Simulation summary

GGA-PBEsol predicts that TiTaNbSi3 [I4mm, tetragonal] has a resistivity times mean free path, ρλ (along c) of 10.66 10⁻¹⁶ Ω m².
GGA-PBE predicts that hcp Ca [P63/mmc] (started as Cmcm) has a resistivity times mean free path, ρλ (along c) of 13.82 10⁻¹⁶ Ω m².
GGA-PBEsol predicts that LaMg2Ge2 [P-3m1, trigonal] has a resistivity times mean free path, ρλ (along c) of 15.87 10⁻¹⁶ Ω m².
GGA-PBE gives NbRu3Al2 [P-3m1, trigonal] a resistivity times mean free path, ρλ (along c) of 17.55 10⁻¹⁶ Ω m².
GGA-PBE gives hexagonal WC (at 4 GPa) a resistivity times mean free path, ρλ (along c) of 29.27 10⁻¹⁶ Ω m².
GGA-PBE gives TiRuNiSi2 [I-4m2, tetragonal] a resistivity times mean free path, ρλ (along c) of 8.187 10⁻¹⁶ Ω m².
GGA-PBE gives Pt2In3 [P-3m1, trigonal] a resistivity times mean free path, ρλ (along c) of 27.28 10⁻¹⁶ Ω m².
GGA-PBEsol predicts that alpha-Ti [P63/mmc] has a resistivity times mean free path, ρλ (along c) of 9.816 10⁻¹⁶ Ω m².